Relaxed structures from a DFT study of an O vacancy near the interface of amorphous Al2O3 on monolayer MoS2

They can include metastable forms and reference structures, such as a clean host or a free molecule. Learned potentials proposed many of the starting structures, and made any amorphous part.

A periodic cell (Al60H8Mo16O93S32, charge +2), relaxed in HSE06+D3(BJ):
209
Lattice="12.6898 0 0 0 10.9897 0 0 0 19.6064" pbc="T T T"
S 3.629 1.861 1.547
S 6.8 1.857 1.545
S 5.212 4.606 1.543
S 8.383 4.606 1.545
S 11.56 4.608 1.548
S 3.633 7.344 1.547
S 0.453 7.359 1.545
S 0.421 1.867 1.622
S 9.968 1.856 1.558
S 2.028 4.605 1.563
S 6.796 7.353 1.557
S 9.958 7.363 1.554
S 2.048 10.094 1.573
S 5.221 10.094 1.553
S 8.382 10.095 1.562
S 11.524 10.094 1.582
Mo 5.214 0.943 3.082
Mo 8.378 0.942 3.091
Mo 11.539 0.932 3.114
Mo 2.045 0.95 3.092
Mo 0.445 3.707 3.119
Mo 3.628 3.691 3.086
Mo 6.797 3.689 3.084
Mo 9.972 3.699 3.089
Mo 2.041 6.442 3.087
Mo 5.213 6.429 3.091
Mo 8.38 6.431 3.088
Mo 11.555 6.443 3.076
Mo 0.437 9.178 3.097
Mo 3.641 9.17 3.088
Mo 6.8 9.182 3.101
Mo 9.959 9.182 3.114
S 0.451 1.856 4.64
S 3.633 1.86 4.615
S 6.792 1.86 4.625
S 9.961 1.871 4.622
S 2.05 4.617 4.631
S 5.215 4.598 4.624
S 8.381 4.6 4.627
S 11.544 4.64 4.617
S 0.449 7.346 4.627
S 3.629 7.345 4.63
S 6.796 7.344 4.633
S 9.968 7.34 4.629
S 2.043 10.09 4.591
S 5.212 10.104 4.628
S 8.376 10.108 4.646
S 11.55 10.09 4.651
H 2.359 10.695 6.553
H 8.625 6.803 6.838
H 8.994 0.665 7.032
O 11.587 3.337 7.126
H 3.951 2.083 7.326
O 2.064 2.645 7.4
O 2.417 10.885 7.506
O 9.361 1.256 7.688
O 4.85 2.025 7.711
O 8.73 6.72 7.794
O 12.314 0.624 7.914
Al 11.021 1.939 7.914
O 1.328 5.336 7.905
O 11.794 6.25 7.94
O 0.857 8.843 7.925
O 10.721 8.897 7.925
O 6.88 4.482 8.001
Al 12.379 4.55 8.038
O 4.125 4.791 7.973
Al 1.343 1.232 8.065
Al 2.513 4.091 8.192
Al 0.867 7.053 8.324
Al 12.102 9.809 8.332
Al 5.473 3.628 8.41
Al 10.404 7.274 8.355
O 2.861 7.547 8.351
O 4.672 9.845 8.397
O 5.749 7.06 8.544
Al 2.642 9.324 8.457
Al 7.262 6.017 8.618
Al 5.286 0.525 8.677
Al 4.111 6.397 8.725
O 6.886 1.11 9.117
Al 5.716 8.684 9.275
Al 8.699 1.515 9.416
O 10.386 2.353 9.53
O 0.036 3.552 9.548
O 7.288 9.156 9.648
O 1.783 1.268 9.761
O 2.734 3.85 9.942
O 0.38 7.293 10.031
O 10.246 6.876 10.078
O 12.182 9.891 10.141
O 5.353 3.452 10.18
O 2.275 9.755 10.179
O 9.421 0.078 10.289
O 4.648 0.819 10.298
O 7.636 6.059 10.354
Al 1.498 2.83 10.548
O 3.866 6.16 10.49
O 7.973 2.526 10.705
Al 6.214 1.878 10.839
Al 11.546 2.909 10.777
Al 3.008 0.373 10.867
O 4.893 8.591 10.871
Al 0.812 8.836 10.882
Al 8.164 9.982 10.857
Al 11.024 10.859 11.04
Al 4.037 4.426 11.068
Al 11.69 6.85 11.121
Al 8.892 7.013 11.356
O 11.976 1.271 11.462
Al 3.604 7.56 11.587
O 9.091 8.736 11.701
Al 6.798 5.488 11.801
O 6.923 10.975 11.753
O 0.411 3.23 11.917
O 10.432 3.811 11.877
Al 5.515 9.901 11.972
O 2.427 1.69 12.071
Al 8.813 3.092 12.108
O 1.923 7.973 12.098
O 12.574 5.711 12.233
O 12.146 8.291 12.213
O 3.849 10.451 12.305
O 5.261 4.894 12.357
O 2.872 4.246 12.519
O 10.302 6.633 12.508
O 5.918 2.155 12.625
O 7.641 4.223 12.724
O 7.704 6.685 12.742
O 10.631 10.418 12.717
Al 0.594 1.596 12.839
Al 10.408 8.643 12.998
O 8.895 1.654 13.116
Al 0.997 4.413 13.138
Al 10.927 5.034 13.139
Al 0.69 7.13 13.173
O 4.121 7.088 13.227
O 6.177 8.96 13.284
Al 7.142 1.216 13.649
Al 3.111 2.648 13.606
O 1.273 10.98 13.61
Al 6.032 3.717 13.744
Al 10.32 0.81 13.75
Al 3.03 10.734 13.785
Al 3.561 5.486 13.874
O 1.727 5.843 13.994
O 11.933 1.518 14.105
O 1.406 2.848 14.149
Al 8.046 5.641 14.139
O 12.17 4.409 14.318
O 9.579 4.71 14.281
Al 4.923 8.254 14.269
O 4.266 3.793 14.487
O 9.414 8.475 14.519
O 3.639 1.191 14.572
O 12.322 7.208 14.642
O 6.921 2.556 14.818
O 6.49 5.177 14.803
Al 7.515 9.085 14.82
O 3.638 9.421 14.834
O 7.029 10.845 14.776
O 11.675 9.799 15.148
Al 0.273 10.93 15.079
O 9.724 0.43 15.301
Al 12.531 2.811 15.398
O 3.774 5.955 15.628
O 6.058 8.22 15.579
Al 12.648 5.663 15.737
O 8.349 6.462 15.77
Al 9.911 7.182 15.922
Al 9.828 4.334 16.023
Al 12.539 8.379 16.024
O 1.222 9.565 16.056
O 0.539 1.276 16.228
Al 10.089 9.844 16.16
Al 4.066 1.36 16.306
O 10.77 2.836 16.257
O 10.904 5.719 16.327
Al 4.239 4.366 16.395
O 0.591 4.113 16.505
Al 2.918 9.49 16.456
O 8.283 9.57 16.465
Al 6.96 2.689 16.594
Al 6.981 5.412 16.609
Al 9.811 1.422 16.743
O 3.264 2.865 16.704
O 0.975 6.926 16.685
Al 7.082 10.961 16.659
O 5.714 1.228 16.786
O 8.267 4.068 16.784
O 10.876 8.306 16.839
Al 2.706 6.594 16.925
O 5.806 4 17.016
O 3.031 0.138 17.157
O 8.113 1.405 17.19
Al 5.585 8.031 17.259
O 3.66 8.108 17.273
Al 1.941 3.705 17.523
O 10.534 0.043 17.589
Al 1.402 0.754 17.652
O 6.25 6.556 17.712
O 5.99 9.736 17.744
O 2.951 5.092 17.794
H 11.355 10.905 18.1
H 5.532 10.165 18.472
O 1.536 2.32 18.555
O 0.356 10.73 18.552
H 0.616 10.164 19.276
H 0.996 2.327 19.366

A periodic cell (Al60H8Mo16O93S32, charge +1, net moment 1 μB), relaxed in HSE06+D3(BJ):
209
Lattice="12.6898 0 0 0 10.9897 0 0 0 19.6064" pbc="T T T"
S 3.641 1.745 1.576
S 6.808 1.743 1.577
S 9.977 1.742 1.585
S 0.438 1.754 1.639
S 2.043 4.492 1.589
S 5.223 4.488 1.575
S 8.392 4.49 1.575
S 11.57 4.494 1.575
S 0.463 7.24 1.568
S 3.646 7.229 1.574
S 6.807 7.235 1.583
S 9.971 7.245 1.58
S 2.061 9.979 1.593
S 5.23 9.982 1.579
S 8.392 9.981 1.583
S 11.536 9.982 1.598
Mo 2.056 0.834 3.116
Mo 5.222 0.826 3.115
Mo 8.388 0.824 3.117
Mo 11.554 0.819 3.135
Mo 0.457 3.594 3.141
Mo 3.638 3.574 3.117
Mo 6.808 3.574 3.117
Mo 9.982 3.585 3.115
Mo 2.053 6.329 3.112
Mo 5.223 6.313 3.12
Mo 8.393 6.317 3.116
Mo 11.567 6.327 3.106
Mo 0.448 9.065 3.112
Mo 3.651 9.056 3.114
Mo 6.811 9.068 3.123
Mo 9.971 9.069 3.134
S 3.64 1.741 4.647
S 9.974 1.753 4.647
S 11.558 4.519 4.647
S 0.462 7.237 4.65
S 2.047 9.97 4.617
S 0.461 1.746 4.663
S 6.804 1.743 4.657
S 2.057 4.507 4.658
S 5.222 4.482 4.657
S 8.394 4.487 4.658
S 3.639 7.231 4.657
S 6.808 7.232 4.659
S 9.981 7.232 4.654
S 5.223 9.985 4.656
S 8.387 9.988 4.668
S 11.564 9.977 4.667
H 1.994 10.745 6.612
H 8.424 6.991 6.846
H 8.856 1.624 6.96
H 3.168 2.33 7.374
O 2.212 2.671 7.418
O 11.371 3.52 7.372
O 2.227 10.97 7.521
O 12.292 0.671 7.841
O 9.344 1.54 7.778
O 4.713 2.109 7.805
O 11.68 6.528 7.802
O 8.577 6.905 7.794
O 10.59 9.111 7.765
O 0.766 8.902 7.884
O 6.705 4.604 8.02
O 3.956 4.883 8.038
Al 11.085 1.995 8.071
O 1.104 5.35 8.091
Al 12.053 4.827 8.233
Al 1.249 1.375 8.287
Al 0.773 7.146 8.319
Al 10.28 7.518 8.29
O 2.757 7.609 8.333
Al 12.027 9.89 8.251
Al 5.32 3.656 8.403
Al 2.351 4.172 8.371
O 4.562 9.954 8.402
Al 2.523 9.412 8.459
Al 7.158 6.11 8.647
O 5.667 7.194 8.585
Al 5.183 0.667 8.679
Al 4.02 6.485 8.768
O 6.846 1.103 9.126
O 0.404 2.782 9.34
Al 5.53 8.791 9.346
Al 8.59 1.394 9.421
O 2.249 1.166 9.726
O 10.64 1.878 9.804
O 10.148 7.2 10.006
O 0.286 7.343 10.025
O 2.725 3.862 10.056
O 12.082 9.957 10.058
O 5.325 3.475 10.207
O 2.177 9.713 10.223
O 9.302 10.934 10.185
O 6.866 9.364 10.269
O 7.594 6.196 10.364
O 4.835 0.639 10.468
O 3.762 6.195 10.522
Al 1.741 2.582 10.642
O 8.027 2.548 10.657
Al 11.023 0.182 10.814
Al 11.834 2.833 10.768
O 4.623 8.624 10.842
Al 3.136 0.208 10.932
Al 6.223 1.95 10.857
Al 0.659 8.882 10.884
Al 11.577 6.772 11.043
Al 4.057 4.488 11.108
Al 8.193 10.053 11.161
Al 8.908 7.104 11.393
O 12.379 1.182 11.463
Al 3.444 7.597 11.612
Al 5.616 9.951 11.749
O 0.573 3.288 11.84
Al 6.82 5.591 11.827
O 10.589 3.548 11.92
O 9.136 8.787 11.909
O 7.037 0.172 12.012
O 2.552 1.67 12.112
Al 8.864 3.122 12.061
O 1.784 8.011 12.137
O 12.602 5.712 12.228
O 10.242 6.265 12.228
O 12.004 8.283 12.22
O 5.292 4.992 12.374
O 3.911 10.389 12.38
O 10.575 10.725 12.535
O 5.868 2.281 12.623
O 2.926 4.3 12.586
O 7.702 4.287 12.663
O 7.726 6.758 12.79
Al 0.713 1.596 12.883
Al 1.059 4.437 13.11
Al 10.978 4.898 13.065
Al 10.559 9.036 13.1
O 8.858 1.785 13.177
Al 0.593 7.122 13.151
O 4.043 7.152 13.242
O 6.204 9.014 13.167
Al 7.098 1.231 13.603
Al 3.208 2.688 13.631
O 1.355 0.021 13.668
Al 10.322 0.997 13.706
Al 6.065 3.771 13.74
Al 3.101 10.789 13.822
Al 3.555 5.545 13.916
O 1.692 5.866 14.05
O 11.984 1.544 14.091
O 1.474 2.846 14.139
Al 8.131 5.641 14.102
Al 4.921 8.373 14.151
O 12.22 4.361 14.293
O 9.646 4.678 14.268
O 4.314 3.85 14.527
O 9.472 8.553 14.514
O 3.719 1.237 14.608
O 12.241 7.149 14.633
Al 7.488 9.12 14.742
O 6.893 2.567 14.815
O 6.575 5.193 14.793
O 11.697 9.713 14.826
O 6.991 10.877 14.783
O 3.643 9.466 14.871
Al 0.247 10.928 15.035
O 9.782 0.411 15.22
Al 12.574 2.809 15.385
O 6.043 8.233 15.476
Al 0.024 5.629 15.679
O 3.789 5.964 15.667
O 8.461 6.462 15.729
Al 10.044 7.147 15.822
Al 9.875 4.329 16.015
Al 12.566 8.344 15.956
Al 10.047 9.793 16.031
O 1.16 9.592 16.082
O 0.514 1.253 16.222
O 10.8 2.814 16.233
Al 4.099 1.375 16.347
O 10.98 5.684 16.339
Al 4.292 4.38 16.397
O 8.268 9.582 16.415
O 0.643 4.1 16.491
Al 2.882 9.501 16.458
Al 6.996 2.708 16.581
Al 7.051 5.437 16.576
O 1.002 6.939 16.63
Al 7.089 10.974 16.629
Al 9.85 1.387 16.683
O 3.313 2.889 16.747
O 5.742 1.256 16.847
O 8.313 4.076 16.778
O 10.935 8.341 16.75
Al 2.72 6.606 16.942
O 5.86 4.036 17.023
O 8.16 1.403 17.141
O 3.018 0.151 17.159
Al 5.588 8.046 17.162
O 3.652 8.131 17.272
Al 1.975 3.722 17.542
O 10.595 10.972 17.461
Al 1.384 0.755 17.646
O 6.304 6.604 17.642
O 5.985 9.741 17.684
O 2.945 5.124 17.845
H 11.355 10.822 18.048
H 5.485 10.172 18.381
O 1.531 2.324 18.549
O 0.37 10.75 18.604
H 0.667 10.141 19.276
H 0.999 2.324 19.364

A periodic cell (Al60H8Mo16O93S32), relaxed in HSE06+D3(BJ):
209
Lattice="12.6898 0 0 0 10.9897 0 0 0 19.6064" pbc="T T T"
S 0.409 7.12 1.549
S 3.59 1.639 1.555
S 6.761 1.635 1.56
S 9.927 1.633 1.571
S 0.388 1.655 1.62
S 1.989 4.379 1.585
S 5.169 4.376 1.563
S 8.342 4.378 1.566
S 11.519 4.38 1.566
S 3.594 7.113 1.554
S 6.758 7.121 1.569
S 9.92 7.131 1.568
S 2.007 9.866 1.565
S 5.181 9.868 1.555
S 8.342 9.872 1.567
S 11.483 9.875 1.575
Mo 2.004 0.724 3.092
Mo 5.172 0.715 3.09
Mo 8.339 0.715 3.104
Mo 11.505 0.712 3.117
Mo 0.406 3.484 3.136
Mo 3.585 3.463 3.106
Mo 6.755 3.462 3.104
Mo 9.932 3.47 3.106
Mo 2 6.217 3.096
Mo 5.17 6.203 3.104
Mo 8.341 6.206 3.105
Mo 11.515 6.213 3.095
Mo 3.599 8.943 3.088
Mo 0.394 8.951 3.084
Mo 6.761 8.957 3.103
Mo 9.921 8.96 3.115
S 0.415 1.632 4.65
S 3.593 1.622 4.623
S 6.75 1.628 4.64
S 9.922 1.636 4.642
S 5.169 4.372 4.645
S 8.342 4.375 4.646
S 11.505 4.405 4.643
S 0.411 7.13 4.632
S 3.586 7.124 4.638
S 6.755 7.124 4.643
S 9.931 7.124 4.64
S 1.99 9.854 4.581
S 5.169 9.874 4.633
S 11.517 9.867 4.646
S 2.006 4.4 4.651
S 8.336 9.877 4.651
H 2.046 10.565 6.542
H 8.423 6.928 6.837
H 3.33 2.334 7.268
H 9.312 2.363 7.276
O 2.36 2.613 7.287
O 11.381 3.596 7.412
O 2.362 10.851 7.409
O 10.589 9.134 7.709
O 12.424 0.638 7.84
O 4.804 2.033 7.776
O 11.673 6.573 7.83
O 8.56 6.885 7.79
O 0.787 8.889 7.88
O 9.594 1.747 7.957
O 6.666 4.566 8.05
Al 1.457 1.28 8.143
O 3.863 4.768 8.138
O 1.09 5.342 8.146
Al 12.039 9.887 8.227
Al 11.463 2.119 8.297
Al 0.79 7.135 8.333
O 2.765 7.569 8.309
Al 10.266 7.557 8.274
Al 5.27 3.608 8.419
Al 12.007 4.893 8.354
O 4.617 9.891 8.435
Al 2.184 3.997 8.469
Al 2.564 9.357 8.46
O 5.632 7.123 8.619
Al 5.218 0.607 8.698
Al 7.141 6.077 8.654
Al 3.964 6.397 8.783
O 0.608 2.731 9.028
O 6.881 1.078 9.146
Al 8.587 1.451 9.396
Al 5.567 8.725 9.386
O 2.415 1.096 9.627
O 10.12 7.269 9.995
O 0.302 7.36 10.04
O 12.07 9.93 10.016
O 11.055 2.013 10.064
O 9.429 0.118 10.182
O 5.26 3.389 10.209
O 2.604 3.718 10.165
O 6.934 9.365 10.249
O 2.24 9.651 10.225
O 7.609 6.222 10.36
O 4.905 0.546 10.508
O 3.682 6.167 10.54
Al 1.541 2.329 10.602
O 8.042 2.62 10.63
Al 11.686 3.601 10.677
Al 11.327 0.348 10.825
Al 3.164 0.178 10.943
Al 6.236 1.939 10.858
O 4.702 8.565 10.909
Al 0.665 8.918 10.883
Al 11.562 6.765 10.982
Al 3.966 4.434 11.093
Al 8.276 10.163 11.067
O 0.331 0.859 11.367
Al 8.898 7.205 11.39
Al 3.44 7.586 11.632
Al 5.665 9.982 11.736
O 0.437 3.252 11.787
Al 6.806 5.646 11.81
O 9.164 8.9 11.887
O 7.094 0.209 11.988
O 10.484 3.73 12.008
O 2.64 1.684 12.142
Al 8.825 3.18 12.068
O 12.564 5.733 12.235
O 1.786 8.012 12.166
O 12.023 8.332 12.214
O 5.293 4.976 12.292
O 10.234 6.399 12.251
O 3.934 10.364 12.412
O 10.732 10.843 12.487
O 5.912 2.299 12.618
O 2.867 4.379 12.625
O 7.689 4.358 12.695
O 7.696 6.833 12.775
Al 0.787 1.556 12.9
Al 10.589 9.13 13.049
Al 0.996 4.429 13.054
Al 10.924 5.039 13.137
Al 0.536 7.168 13.139
O 8.867 1.838 13.177
O 6.221 9.065 13.188
O 4.02 7.155 13.31
Al 7.118 1.276 13.602
Al 3.203 2.726 13.595
Al 10.346 1.059 13.679
Al 6.086 3.826 13.683
O 1.428 0.059 13.792
Al 3.162 10.864 13.848
O 12.01 1.585 14.044
Al 3.413 5.596 13.977
O 1.467 2.879 14.106
Al 8.085 5.749 14.121
O 1.583 5.886 14.09
Al 4.908 8.437 14.144
O 12.178 4.384 14.287
O 9.614 4.83 14.328
O 4.34 3.889 14.465
O 9.476 8.644 14.475
O 3.746 1.325 14.646
O 12.147 7.173 14.623
Al 7.474 9.172 14.728
O 6.906 2.639 14.808
O 6.536 5.262 14.813
O 11.721 9.747 14.817
O 6.969 10.938 14.781
O 3.66 9.531 14.91
Al 0.261 10.954 15.075
O 9.795 0.443 15.18
Al 12.584 2.852 15.354
O 6.021 8.275 15.478
Al 0.053 5.663 15.645
O 8.435 6.587 15.734
O 3.64 5.87 15.783
Al 10.082 7.167 15.763
Al 9.902 4.375 16.037
Al 12.545 8.381 15.952
Al 10.027 9.816 15.994
O 0.483 1.306 16.23
O 10.795 2.844 16.203
Al 4.428 4.346 16.226
O 1.135 9.638 16.159
Al 4.085 1.455 16.393
O 11.001 5.717 16.366
O 8.248 9.645 16.399
O 0.671 4.131 16.451
Al 2.867 9.55 16.477
Al 7.073 0.042 16.618
Al 9.858 1.411 16.646
Al 7.031 2.77 16.571
Al 7.079 5.52 16.596
O 0.97 7.011 16.59
O 10.909 8.379 16.731
O 3.358 3.031 16.799
O 8.336 4.154 16.791
O 5.742 1.331 16.86
O 5.906 4.092 17.042
O 8.172 1.454 17.113
Al 2.642 6.629 17.077
O 2.995 0.223 17.174
Al 5.562 8.098 17.162
O 3.629 8.162 17.281
O 10.585 0.011 17.434
Al 1.971 3.844 17.588
Al 1.35 0.815 17.656
O 6.291 6.666 17.656
O 5.958 9.799 17.673
H 11.343 10.857 18.027
O 2.617 5.309 18.175
H 5.486 10.219 18.394
O 1.522 2.387 18.536
O 0.333 10.84 18.644
H 0.625 10.14 19.224
H 1.017 2.39 19.364

A periodic cell (Al60H8Mo16O93S32), relaxed in HSE06+D3(BJ):
209
Lattice="12.6898 0 0 0 10.9897 0 0 0 19.6064" pbc="T T T"
S 0.479 1.627 1.638
S 3.678 1.613 1.572
S 6.849 1.609 1.578
S 10.016 1.607 1.587
S 5.26 4.35 1.579
S 2.081 4.352 1.6
S 8.433 4.352 1.582
S 11.611 4.353 1.582
S 0.5 7.095 1.563
S 3.684 7.088 1.568
S 6.848 7.095 1.584
S 10.011 7.105 1.582
S 2.097 9.842 1.576
S 5.269 9.845 1.572
S 8.432 9.848 1.582
S 11.573 9.848 1.591
Mo 2.094 0.696 3.109
Mo 5.26 0.69 3.11
Mo 8.428 0.689 3.121
Mo 11.594 0.684 3.132
Mo 3.675 3.437 3.122
Mo 6.845 3.436 3.121
Mo 10.023 3.444 3.122
Mo 2.092 6.191 3.11
Mo 5.26 6.177 3.119
Mo 8.434 6.18 3.12
Mo 11.607 6.189 3.109
Mo 0.486 8.926 3.099
Mo 3.688 8.918 3.103
Mo 6.851 8.933 3.118
Mo 10.011 8.934 3.131
Mo 0.499 3.458 3.151
S 3.678 1.598 4.643
S 0.503 7.105 4.646
S 2.082 9.826 4.599
S 5.259 9.848 4.649
S 0.503 1.604 4.664
S 6.84 1.603 4.658
S 10.014 1.61 4.657
S 5.258 4.347 4.661
S 8.433 4.349 4.662
S 2.097 4.376 4.665
S 11.598 4.38 4.656
S 3.676 7.098 4.653
S 6.846 7.1 4.656
S 10.023 7.098 4.655
S 11.608 9.84 4.66
S 8.427 9.851 4.667
H 1.99 10.598 6.557
H 8.294 7.008 6.789
H 9.192 2.345 7.249
H 3.249 2.334 7.291
O 2.279 2.625 7.317
O 11.297 3.597 7.441
O 2.281 10.878 7.433
O 8.492 6.903 7.727
O 10.542 9.134 7.68
O 4.726 2.043 7.773
O 11.646 6.569 7.767
O 12.348 0.656 7.854
O 9.497 1.738 7.927
O 0.732 8.901 7.878
O 6.615 4.571 8.023
O 3.821 4.78 8.126
O 1.06 5.349 8.128
Al 1.371 1.302 8.174
Al 10.216 7.542 8.197
Al 11.981 9.886 8.233
Al 11.336 2.096 8.274
Al 11.995 4.901 8.296
Al 0.758 7.15 8.318
O 2.708 7.579 8.312
Al 5.224 3.613 8.409
O 4.539 9.902 8.432
Al 2.158 4.017 8.483
Al 2.499 9.375 8.474
Al 7.092 6.086 8.618
O 5.583 7.139 8.592
Al 5.143 0.619 8.698
Al 3.922 6.41 8.771
O 6.808 1.093 9.134
O 0.528 2.785 9.093
Al 8.514 1.447 9.388
Al 5.504 8.736 9.371
O 2.349 1.108 9.64
O 10.079 7.169 9.894
O 10.973 2.01 10.037
O 0.224 7.333 10.021
O 12.005 9.927 10.015
O 9.37 0.116 10.154
O 5.222 3.394 10.197
O 2.582 3.734 10.172
O 6.871 9.381 10.223
O 2.156 9.659 10.235
O 7.57 6.217 10.319
O 4.842 0.552 10.506
O 3.664 6.168 10.526
Al 1.528 2.352 10.629
O 7.998 2.62 10.621
Al 11.699 3.535 10.668
Al 11.273 0.348 10.825
Al 11.522 6.437 10.761
Al 3.102 0.166 10.947
Al 6.187 1.942 10.854
O 4.645 8.573 10.896
Al 0.572 8.883 10.91
Al 8.225 10.153 11.041
Al 3.95 4.449 11.097
Al 8.906 7.173 11.318
O 0.258 0.886 11.377
Al 3.405 7.573 11.63
Al 5.619 9.986 11.725
O 0.422 3.262 11.8
Al 6.799 5.646 11.787
O 9.152 8.874 11.79
O 7.054 0.213 11.97
O 10.479 3.693 11.993
O 2.599 1.691 12.143
Al 8.804 3.172 12.051
O 10.246 6.344 12.141
O 1.75 7.955 12.133
O 12.548 5.722 12.226
O 5.284 4.985 12.274
O 12.053 8.455 12.311
O 3.891 10.366 12.413
O 10.655 10.86 12.48
O 5.874 2.306 12.612
O 2.84 4.403 12.631
O 7.677 4.357 12.679
O 7.716 6.83 12.731
Al 0.751 1.554 12.912
Al 10.528 9.134 12.976
Al 0.972 4.442 13.068
Al 10.916 5.024 13.111
Al 0.45 7.194 13.117
O 8.833 1.844 13.173
O 6.196 9.064 13.166
O 3.992 7.159 13.312
Al 7.087 1.285 13.593
Al 3.179 2.738 13.599
Al 10.313 1.069 13.691
Al 6.066 3.842 13.671
O 1.404 0.064 13.805
Al 3.138 10.869 13.857
Al 3.359 5.62 13.992
O 11.984 1.586 14.056
O 1.445 2.886 14.11
Al 8.08 5.765 14.096
O 1.527 5.903 14.112
Al 4.892 8.443 14.136
O 12.154 4.38 14.285
O 9.611 4.852 14.307
O 9.45 8.692 14.423
O 4.319 3.908 14.458
O 3.725 1.336 14.645
O 12.067 7.173 14.639
Al 7.471 9.183 14.721
O 6.877 2.652 14.796
O 6.53 5.283 14.791
O 6.941 10.945 14.768
O 3.649 9.539 14.914
O 11.699 9.787 14.915
Al 0.254 10.969 15.107
O 9.76 0.462 15.19
Al 12.565 2.861 15.362
O 6.011 8.283 15.465
Al 0.039 5.671 15.639
O 8.444 6.611 15.696
Al 10.113 7.151 15.729
O 3.61 5.88 15.79
Al 9.893 4.378 16.021
Al 12.516 8.404 15.969
Al 10.021 9.824 15.983
O 0.482 1.327 16.247
O 10.78 2.848 16.203
Al 4.415 4.36 16.216
O 1.133 9.649 16.19
Al 4.071 1.472 16.391
O 0.66 4.142 16.448
O 10.994 5.7 16.38
O 8.234 9.658 16.387
Al 2.866 9.562 16.486
Al 7.059 0.056 16.605
Al 7.014 2.786 16.559
Al 7.077 5.542 16.572
O 0.945 7.03 16.584
Al 9.837 1.421 16.655
O 10.869 8.37 16.739
O 3.346 3.049 16.798
O 8.322 4.17 16.764
O 5.727 1.347 16.852
O 5.896 4.115 17.025
O 8.149 1.472 17.114
Al 2.616 6.645 17.083
O 2.994 0.237 17.18
Al 5.558 8.11 17.151
O 3.622 8.168 17.286
O 10.558 0.024 17.452
Al 1.956 3.859 17.588
O 6.3 6.683 17.642
Al 1.349 0.825 17.668
O 5.942 9.814 17.659
H 11.32 10.88 18.038
O 2.582 5.329 18.186
H 5.465 10.238 18.374
O 1.52 2.402 18.541
O 0.343 10.865 18.683
H 0.609 10.072 19.141
H 1.044 2.4 19.385
